When the arsenic–magnesium complex (AsC–MgC) in cubic diamond (carbon) (0 charge state, S = 1/2, near-C3v symmetry) is calculated with r²SCAN on HSE06 geometries, the net spin magnetization summed over all As sites is 0.24 electrons, the net spin magnetization summed over all C sites is 0.72 electrons and the net spin magnetization summed over all Mg sites is 0.04 electrons. When a Si dangling bond back-bonded to three O atoms near the SiO2/Si(110) interface (4.3 Å into the amorphous SiO2 from interface 2, total charge 0, reaction: Si• + NH3 → Si-NH2 + H) is calculated with r²SCAN + transition-state theory with a kT/h prefactor (remark: one path at one site in one model; the bonds that change differ from those named; not checked against measurements), the log10 k_r (s⁻¹, ZPE-corrected, T = 125 °C) is 9.4 and the log10 k_r (s⁻¹, ZPE-corrected, T = 400 °C) is 11.1. We ran ωB97M-V//ωB97X-D3(BJ) on gaseous Zr(NHMe)(NMe2)3 (name: tris(dimethylamido)(methylamido)zirconium) (remark: not checked against measurements) and found that its vertical ionization energy is 7.46 eV and its adiabatic ionization energy (AIE) is 6.80 eV. When the oxidation of the Si–Ge bond in the SiGe cluster model Si(GeH3)(OH)2-GeH3 by HO2⁻ in water (extra explicit H2O: 4, etchant: 1 mol/L, reaction type: multistep oxidation) is calculated with ωB97M-V/C-PCM//B3LYP-D4 (remark: this method missed its lab check), the free energy of the pre-reaction complex with respect to the isolated reactants at 25 °C is -23.0 kJ/mol, the G(TS1) − G(separated reactants) for Si–O formation at 25 °C is 12.9 kJ/mol, the Gibbs free energy change for forming the intermediate adduct from the separated reactants at 25 °C is -25.4 kJ/mol, the Gibbs free energy of TS2 (Ge–O bond formation, Si–Ge and O–O bond cleavage, H transfer) relative to the separated reactants at 25 °C is 1.1 kJ/mol and the product-complex free energy at 25 °C, referenced to the free reactants is -488.6 kJ/mol. We ran harmonic transition-state theory on optB88-vdW//rev-vdW-DF2 on the reaction MoF5* + Al* → MoF4* + AlF* on Mo(110) precovered with 14.3 Al per nm² (1.12 nm² cell) (remark: the same calculation in rev-vdW-DF2 missed its lab check on clean surfaces' barriers; an adsorbed state may be short-lived; it may split as it lands; may be too fast, as any rise to the separated fragments isn't counted) and found that its log10 k_fwd (s⁻¹ per site, unit coverages) at 200 °C is 7.6, its log10 k_fwd (s⁻¹ per site, unit coverages) at 300 °C is 8.6 and its log10 k_fwd (s⁻¹ per site, unit coverages) at 400 °C is 9.3. When a Ga atom (bonded to 5 O; 2.41 Å from the defect) at interstitial H (charge -1; as a hydroxyl; nearest metals Ga at 2.4 Å, Ga at 2.6 Å, Zn at 2.7 Å, Ga at 2.8 Å and In at 3.0 Å) in amorphous In-Ga-Zn oxide (In:Ga:Zn = 1:4:1) is calculated with HSE06 on r²SCAN geometries (remark: such values missed their lab check; a learned potential made the glass; it may ionize in a larger cell; metals trap two of the electrons, and in HSE06 such forms are almost never as stable as charge +1), the C_Q(⁷¹Ga) is -13.8 MHz. We ran rev-vdW-DF2 on the reaction Hf(NH2)Cp2* → HfCp2* + NH2* on Hf/N-terminated HfN(100) (remark: this method puts whole depositions too far uphill) and found that its reaction energy with each species adsorbed separately is 0.51 eV. We ran B2GP-PLYP-D3(BJ)//ωB97X-D3(BJ) on the gas-phase dissociative electron attachment e⁻ + La(OH)(OiPr)2 → La(OiPr)2⁻ + OH (remark: not checked against measurements) and found that its thermodynamic threshold energy at 0 K is 4.42 eV. When a Ti atom (bonded to 4 O, and to Ir of the surface) of intact adsorbed Ti(OMe)4 on bare Ir(111) (coverage 0.98 per nm²) is calculated with RPBE ΔSCF on r²SCAN+rVV10 geometries (remark: not checked against measurements; less sure for a transition metal in a compound), the core-level Ti 2p3/2 binding-energy shift (relative to Ti bonded to 4 O in gaseous Ti(OMe)4, after adding the adsorbate-free surface's work function) is -1.62 eV. When the carbon–zirconium complex (CO–ZrAl) in alpha-aluminum oxide (charge state +1) is calculated with r2SCAN, the Bader effective charge of an individual O atom at a distance of 2.5 Å from the defect center is -1.57 e, the Bader effective charge of an individual Al atom at a distance of 2.7 Å from the defect center is 2.47 e, the Bader effective charge of an individual O atom at a distance of 2.8 Å from the defect center is -1.67 e, the Bader effective charge of an individual O atom at a distance of 2.9 Å from the defect center is -1.67 e, the Bader effective charge of an individual Al atom at a distance of 3.0 Å from the defect center is 2.51 e and the Bader effective charge of an individual O atom at a distance of 3.1 Å from the defect center is -1.57 e. We ran r2SCAN on a Zn atom (bonded to 4 O; 3.64 Å from the defect) at interstitial H (charge -1; as H on metal; nearest metals Zn at 1.6 Å, Zn at 1.6 Å, Zn at 2.8 Å, Zn at 2.9 Å and Zn at 3.2 Å) in amorphous Ga-Zn oxide (Ga:Zn = 1:5) (remark: such values missed their lab check; a learned potential made the glass; usually not the lowest form at this charge; includes a lasting rearrangement of the glass) and found that its ⁶⁷Zn quadrupolar coupling constant C_Q is 30.0 MHz and its η_Q is 0.48. We ran HSE06 on r²SCAN geometries on an O atom (bonded to 1 In and 2 Ga at 1.82 to 2.14 Å) in amorphous ternary oxide containing indium and gallium in a mole ratio of 1 to 2 (defect-free, melt-quenched sample 4) (remark: such values missed their lab check; a learned potential made the glass) and found that its ¹⁷O C_Q is 5.97 MHz. We ran r²SCAN on HSE06 geometries on the lanthanum–yttrium complex (LaZr–YZr) in zircon (ZrSiO4) (charge 0, spin 1, about C1 symmetry, nucleus: O with 1 Si at 1.65 Å and 2 Zr at 2.18 to 2.30 Å, 2.27 Å from the atom with the most spin) (remark: the defect's images may have set the spin's place) and found that its e²qQ/h for ¹⁷O is 3.45 MHz and its ∫(ρ↑ − ρ↓) dV over the atom's Voronoi cell is 0.299 electrons. We ran DD-PBE0 on HSE06 geometries on a substitutional lutetium impurity at the hafnium site (LuHf) in hafnia (space group #29) (charge +1, spin 1, about C1 symmetry, nucleus: O with 3 Hf at 2.07 to 2.17 Å, 2.73 Å from the atom with the most spin) (remark: a lower, rearranged state exists; the electron may be partly the host's own) and found that its ¹⁷O isotropic hyperfine coupling constant is -3.29 MHz, its uniaxial hyperfine constant b of the oxygen-17 nucleus (A∥ = a + 2b) is -4.21 MHz, its e²qQ/h for ¹⁷O is 0.90 MHz and its ∫(ρ↑ − ρ↓) dV over the atom's Voronoi cell is 0.048 electrons. We ran PBEsol on HSE06 geometries on a substitutional molybdenum impurity at the silicon site (MoSi) in 4H-silicon carbide (4H polytype, charge 0, spin 1, on the quasi-cubic site of Si, about C3v symmetry, nucleus: C with 3 Si at 1.86 to 1.87 Å and 1 Mo at 2.02 Å, 2.02 Å from the atom with the most spin, mean of 3 alike) and found that its isotropic HFCC for ¹³C is -9.53 MHz, its dipolar part of the ¹³C hyperfine interaction, (A∥ − A_iso)/2 is 0.58 MHz and its ∫(ρ↑ − ρ↓) dV over the atom's Voronoi cell is 0.049 electrons. When the reaction Rh(C2H4)2(acac)* → Rh(C2H4)2* + acac* on Rh(111) precovered with 10.2 Si per nm² (1.57 nm² cell, acac: acetylacetonate) is calculated with harmonic transition-state theory on optB88-vdW//rev-vdW-DF2 (remark: the same calculation in rev-vdW-DF2 missed its lab check on clean surfaces' barriers; the saddle has no imaginary mode on a rigid slab; the surface itself rearranges; may be too fast, as any rise to the separated fragments isn't counted), the log10 of the fraction of gas-phase collisions with the surface that lead to reaction at 300 °C is 0.0.